r²SCAN run on NbNi5 (F-43m, no. 216), vanadium replacing niobium, 1 in 4 finished: substitution energy = 1.14 eV
r²SCAN run on OsSbTe (P21/c, no. 14), ruthenium replacing osmium, 1 in 16 finished: substitution energy = -0.70 eV